DFT results

Mg1 O4 Zn3 in R3m, (11-20)-oriented surface, 8.1 Å thick film / r2SCAN meta-GGA / EA 3.81 eV
corundum-type In2O3 in R-3c / DFT-LDA / cell parameter a 5.472 angstrom / unit-cell edge length c 14.39 angstrom [measured: a = 5.487, c = 14.51 Å (α, corundum)]
Cs2 H1 K1 Te1 in P4/mmm / PET-OMat-S (machine-learned potential) / V/N 39.4 A^3/atom
Ge2 Sb4 Se3 Te5 in Cm / r2SCAN meta-GGA / harmonic mean of the directional hole effective masses 1.584 mₑ